{"formula": "Sn2Ge3C", "sg": "Imm2", "case": "(100) surface plane, thickness t = 3.9 Å", "xc": "HSE06 hybrid DFT", "E_vac − E_VBM [eV]": 4.94}
{"formula": "AsSBr", "sg": "P21/m", "case": "sheet, 3 monolayers", "xc": "TASK", "E_vac − E_VBM [eV]": 6.37}